First-principles data

GGA-PBEsol predicts that Au6Bi2In3Sb in Cm has a formation energy of -0.08 eV per atom.
HSE gives AgS8Sc5 in F-43m a V/N of 22.1 Å^3/atom.
r2SCAN+D3(BJ) predicts that Cd replacing Al (next to 1 Al and 3 Te) in Al2GaTe3 in C2/m (site fraction 1/12) has a substitutional energy of 0.76 eV.
GGA-PBEsol predicts that a slab cut parallel to the (100) plane of BaSe4TiZn (around 12 Å in thickness, indices relative to the ordered structure's axes) has a calculated direct band gap of 1.838 eV.
TM gives the (10-10) surface of Sc2TiB6 in P6/mmm (18.5 Å film) a density of states N(E) averaged over approximately E_F ± 0.2 eV of 0.311 states/eV per atom.
HISS gives the Ge2Y3(1 0 0) surface in P4/mbm (11.3 Å thick film) a WF of 3.05 eV.
HSE predicts that a neutral missing Fe atom (8-fold site) in AlCoFe in P3m1 (vs. pure elements, 36 atoms/cell) (remark: doubtful: it includes the strain energy of another functional's geometry) has a defect formation energy of 0.68 eV.
HSE gives Nb6PtV in I4/mmm a density of states N(E) averaged over approximately E_F ± 0.2 eV of 0.619 states/eV per atom.
r2SCAN+rVV10 gives Rb2LiRhBr6 in P-3m1 a formation energy of -1.59 eV per atom.
r2SCAN+rVV10 predicts that a sheet of GeSSe in Pmm2 (1 layer) has a calculated band-gap energy of 0.83 eV.
HISS predicts that a neutral missing Sr atom (next to 6 As, 3 Cu and 3 Fe) in As4Cu2Fe2Sr3 in P-3m1 (periodic cell with 33 atoms) has a density of states N(E) averaged over approximately E_F ± 0.4 eV of 0.148 states/eV per atom, a spin polarization near the Fermi level of 50.19 %, a cell spin magnetic moment of 22.87 μB and a maximum spin magnetic moment on a single atom of 3.554 μB.
HSE predicts that Ti substituting for Hf in Hf3N in R-3c (1 in 24) has a density of states N(E) averaged over approximately E_F ± 0.4 eV of 0.476 states/eV per atom.
HSE gives Nb4NiPdS8 in P-1 a density of states N(E) averaged over approximately E_F ± 0.4 eV of 0.396 states/eV per atom.
HSE predicts that a neutral missing Sn atom in a sheet of PtS2Se2Sn (periodic cell with 36 atoms) (remark: doubtful) has a valence band maximum below the vacuum level of 5.73 eV.
GGA-PBEsol predicts that a slab cut parallel to the (111) plane of Al2CY6 (about 11 Å thick, orientation given in the ordered crystal's axes, with gallium in place of the outermost aluminum) has an average nearest-neighbor distance ⟨d_NN⟩ of 2.566 Å, a thickness d from the bottommost to the topmost atom of 8.391 Å and a distance from a substituted site to the nearest host atom in the film of 3.121 Å.
r²SCAN gives neutral antisite Mg on the Ag sublattice in AgMg4Pd2Rh in R-3m (periodic cell with 32 atoms) a density of states N(E) averaged over approximately E_F ± 0.4 eV of 0.389 states/eV per atom.
r2SCAN+D4 predicts that the (010) surface of Al3BNP3 in Cm (5.2 Å film) has a valence band maximum below the vacuum level of 5.33 eV.
r²SCAN predicts that the (010) surface of La5NiTe2 in Pbam (12.5 Å film) has an average nearest-neighbor distance ⟨d_NN⟩ of 2.962 Å, a geometric slab thickness excluding atomic radii of 11.15 Å and a minimum nearest-neighbour distance of 2.577 Å.
r²SCAN gives the (110) surface of Sr2Ca in I4/mmm (5.8 Å film) a calculated band-gap energy of 0.00 eV.
HSE predicts that a neutral missing Pt atom (next to 4 Ge, 4 Pt and 2 Si) in Ge3PdPt7Si5 in Pm (vs. pure elements, 32 atoms/cell) (remark: doubtful: it includes the strain energy of another functional's geometry) has a defect formation energy of 1.51 eV.
TM gives a slab cut parallel to the (110) plane of BiSn2Sr2 (about 9 Å thick, orientation given in the ordered crystal's axes, with germanium in place of the outermost tin) a WF of 2.96 eV.
GGA-PBEsol predicts that neutral antisite Pd on the Zn sublattice in Pd6WZn in P4/mmm (vs. pure elements, 32 atoms/cell) has a defect formation energy of 1.23 eV.
TM gives the Ir2RuW3(1 0 1) surface in P4/mmm (5.4 Å thick film) a WF of 4.64 eV.
LAK gives a neutral N vacancy (next to 1 B) in AlBN2 in P3m1 (36-atom cell, from the pure elements) (remark: doubtful: it includes the strain energy of another functional's geometry) a defect formation energy of 5.06 eV.